Calculated properties

[DFT (PBEsol)] SnGe2Si5 (P-42m), under uniaxial strain of -1% in the [001] direction: E(ε) − E(0) = 0.643 meV atom⁻¹, uniaxial normal stress (compression negative) = -0.870 GPa
[r2SCAN meta-GGA] TiNb2RuN4 (Pmm2): computed energy band gap = 0.0 eV
[r2SCAN meta-GGA] LiCdGaTe3 (Cm): computed direct band gap = 1.192 eV
[r2SCAN meta-GGA] magnesium cyanamide (R-3m), under uniaxial strain of -1% in the [0001] direction: computed energy band gap = 4.3 eV
[r²SCAN+D4+SOC] Ga2AlAs3 (C2221): effective mass of electrons = 0.08 m₀
[optB86b-vdW] W2MoC3 (Cm) (remark: doubtful: it includes the strain energy of another functional's geometry): formation energy = -0.2 eV atom⁻¹
[DFT (PBEsol)] wurtzite boron antimonide: mean atomic volume = 18 Å³/atom
[HISS] In2Al5As4Bi3 (R3m), under uniaxial strain of +1.6% in the [1-100] direction: mean atomic volume = 28 Å³/atom